We ran r²SCAN on YbAuSb (space group P63mc) and found that its u_rms of Yb along c at 298 K is 0.107 Å, its square root of the mean-square displacement (MSD) of Yb along an axis normal to c at 298 K is 0.127 Å, its u_rms of Au along c at 298 K is 0.217 Å, its square root of the mean-square displacement (MSD) of Au along an axis normal to c at 298 K is 0.115 Å, its u_rms of Sb along c at 298 K is 0.107 Å and its square root of the mean-square displacement (MSD) of Sb along an axis normal to c at 298 K is 0.099 Å.

When orthorhombic Y2TiO5 is calculated with r²SCAN, the √⟨u_a²⟩ of Y at 298 K is 0.066 Å, the square root of the b-axis mean-square displacement of Y at 298 K is 0.061 Å, the u_rms of Y along c at 298 K is 0.065 Å, the √⟨u_a²⟩ of Ti at 298 K is 0.058 Å, the square root of the b-axis mean-square displacement of Ti at 298 K is 0.060 Å and the u_rms of Ti along c at 298 K is 0.059 Å.

We ran r²SCAN+U on Ca4Mn2O7 (space group Cmce) and found that its √⟨u_a²⟩ of O at 298 K is 0.079 Å, its square root of the b-axis mean-square displacement of O at 298 K is 0.099 Å and its u_rms of O along c at 298 K is 0.093 Å.

We ran r²SCAN on CaMg3Si4O12 (space group C2) and found that its √⟨u_a²⟩ of Ca at 298 K is 0.096 Å, its square root of the b-axis mean-square displacement of Ca at 298 K is 0.073 Å, its u_rms of Ca along c at 298 K is 0.079 Å, its √⟨u_a²⟩ of Mg at 298 K is 0.081 Å, its square root of the b-axis mean-square displacement of Mg at 298 K is 0.078 Å and its u_rms of Mg along c at 298 K is 0.072 Å.